According to PET-MAD-S 1.6 (machine-learned potential), the AgCu<sub>2</sub>Al<sub>2</sub> (1 0 0) surface [P4/mbm, tetragonal] (7.1 Å thin film) has a γ<sub>surf</sub> of 1.24 J/m^2.
At the DFT-LDA level, ScSeS [P-1, triclinic] (remark: doubtful: it includes the strain energy of another functional's geometry) shows a formation energy from the elements of -1.68 eV atom⁻¹.
According to HSE06 hybrid DFT, Sb on the Zr site (SbZr) in B1 ZrC (1/16 substitution) (remark: doubtful: it includes the strain energy of another functional's geometry) has a substitution energy of 6.58 eV.
At the DFT (PBEsol) level, the BaRhPdSb<sub>2</sub> (1 0 0) surface [P4/nmm, tetragonal] (9.4 Å thin film) shows a γ<sub>surf</sub> of 0.83 J/m^2.
At the r2SCAN meta-GGA level, the Ti<sub>2</sub>TaMo<sub>3</sub> (11-20) surface [P3m1, trigonal] (9.1 Å thin film) shows an electronic density of states near the Fermi level (within about 0.2 eV) of 1.053 states/eV per atom.
At the OFR2 level, hexagonal TiB<sub>2</sub> shows an electronic density of states near the Fermi level (within about 0.4 eV) of 0.143 states/eV per atom.
At the r2SCAN+D3(BJ) level, a neutral S vacancy (site 1 of 8) in Hf2ZrTiS8 [P3m1] (36-atom cell) (remark: doubtful: the moment doesn't fit the electron count, so bands are partly filled on this k-mesh) shows a total spin magnetic moment of the cell of 1.534 μ_B and a largest local spin magnetic moment μ<sub>spin</sub> of 0.279 μ_B.
At the r2SCAN+rVV10 level, Hf substituting for Zr in ZrPdTe4 [P-3m1] (1 in 4) shows a unit cell dimension a of 4.005 Å, a unit-cell edge length c of 12.15 Å, an average of the 6 shortest interatomic distances from the doping site of 2.888 Å and a per-atom volume change ΔV/V<sub>0</sub> of 0.120 %.
According to MS0, RaMn<sub>2</sub>O<sub>3</sub> [C2/m, monoclinic] has a largest local spin magnetic moment μ<sub>spin</sub> of 4.383 μ_B.
According to PET-OMAD-S (machine-learned potential), WRu<sub>2</sub>Ga [P4/mmm, tetragonal] has a K<sub>0</sub> of 267 GPa.
At the r2SCAN meta-GGA level, the FeCo<sub>2</sub> (1 1 0) surface [C2/m, monoclinic] (10.2 Å thin film) shows a net magnetization of 2.25 μ_B/atom.
At the r2SCAN meta-GGA level, GaAl<sub>5</sub>Sb<sub>6</sub> [Pmm2, orthorhombic] shows a theoretical maximum bandgap in the neighbourhood of the Fermi energy of 1.256 eV and a theoretical gap between the highest occupied and lowest unoccupied levels of 1.256 eV.